When an O-site vacancy next to substitutional La on the Hf site in HfZrO4 [Pc] (an ordered alloy, in its lowest form at each charge) is calculated with DD-r2SCAN (remark: not checked against measurements), the charge-state transition level (1+/0) referenced to the VBM is 4.25 eV, the pressure coefficient of the energy separation from the VBM up to the (+1/0) level is 3 meV/GPa and the ∂(E_CBM − ε(+1/0))/∂P is 11 meV/GPa.

When substitutional S on the O site next to substitutional Na on the Zn site in ZnO (charge 0, spin 1/2, about C3v symmetry, nucleus: Zn with 4 O at 1.98 Å, 3.15 Å from the atom with the most spin) is calculated with DD-PBE0 on HSE06 geometries (remark: this charge is never the stable one), the ⁶⁷Zn electric quadrupole coupling e²qQ/h is 1.81 MHz and the spin-up minus spin-down electron count in the atom's Voronoi cell is 0.000 electrons.

We ran r2SCAN+rVV10 on perovskite-phase BaZrO3 with 2 scandium substituted for zirconium and 1 oxygen vacancy for every 8 formula units (lowest arrangement found, stress-free, space group P4/mmm) (remark: not checked against measurements; its symmetry isn't settled) and found that its Δr_max(O) from the ideal site is 0.15 Å.

When an ordered monolayer of the carboxylic acid C11H5F17O2 (R-COOH → RCOO* + H*, R = 1H,1H,2H,2H-perfluorodecyl, H* on a surface anion) on bare tetragonal SrTiO3(001), SrO-ended (1.65 molecules per nm², 1 per cell) is calculated with rev-vdW-DF2 (remark: this kind of calculation missed its lab check; such tilts were far too large), the tail tilt angle θ from the surface normal is 69 deg.

We ran HSE on an added Si atom (bonded to 1 O at 1.70 Å and 1 As at 2.50 Å with an angle of 103°; 0.2 Å into the In0.5Ga0.5As from the interface) at a Ga dangling bond (backed by two As and one O) with Si in place of the Ga (charge 0; 0.2 Å into the In0.5Ga0.5As from the interface) in a stack of Al2O3 on the cation-terminated In0.5Ga0.5As(001) surface (remark: one small model of the interface; the alloy is an ordered stand-in) and found that its IAO atomic charge of silicon in the electronic ground state is 0.54 e.

We ran transition-state theory on rev-vdW-DF2//r2SCAN+rVV10 on the reaction O-H* + ZnEt2 → O-ZnEt* + C2H6 (first ligand exchange) on hydroxylated monoclinic HfO2 (-111) with terminal OH, bridging OH and H2O densities of 2.3, 2.3 and 2.3 nm⁻² respectively (1.31 nm² cell) (remark: r2SCAN+rVV10 missed its lab check on barriers; other bonds change too) and found that its base-10 logarithm of the rate constant (s⁻¹) at 100 °C, with the adsorbed state as the initial state is 7.8, its base-10 logarithm of the rate constant (s⁻¹) at 200 °C, with the adsorbed state as the initial state is 9.0, its base-10 logarithm of the rate constant (s⁻¹) at 300 °C, with the adsorbed state as the initial state is 9.9 and its base-10 logarithm of the rate constant (s⁻¹) at 400 °C, with the adsorbed state as the initial state is 10.4.

When C on Si's site with added H (charge 0; spin moment 1 μB; 3.7 Å into the Si from the interface; nearest its centre are C at 0.6 Å, H at 0.6 Å and Si at 2.1 Å) in a stack of (001)Si/SiO2 structure is calculated with PBEsol on HSE06 geometries (remark: atoms' shifts narrowly missed their lab check; one small model of the interface), the defect-induced Si 2p core-level binding energy shift (initial-state approximation, mean of 2 atoms at 3.7 Å from the defect centre, higher-valued of 2 groups there) is 0.09 eV, the defect-induced O 1s core-level binding-energy shift without final-state effects, for an individual atom 3.8 Å from the defect centre is -0.06 eV, the defect-induced Si 2p core-level binding-energy shift without final-state effects, for an individual atom 3.8 Å from the defect centre is -0.03 eV, the mean initial-state Si 2p core-level shift (CLS) in binding energy due to the defect for 2 atoms at 3.9 Å from its centre is -0.03 eV, the mean initial-state Si 2p core-level shift (CLS) in binding energy due to the defect for 3 atoms at 4.0 Å from its centre is -0.06 eV and the defect-induced Si 2p core-level binding-energy shift without final-state effects, for an individual atom 4.2 Å from the defect centre is 0.00 eV.

We ran PBEsol on HSE06 geometries on S on O's site in rutile SnO2 [P42/mnm] (charge +1, spin 1/2, about C2v symmetry) (remark: this charge is never the stable one) and found that its total spin-up minus spin-down population of the O atoms is 0.44 electrons, its total spin-up minus spin-down population of the S atoms is 0.58 electrons and its total spin-up minus spin-down population of the Sn atoms is -0.02 electrons.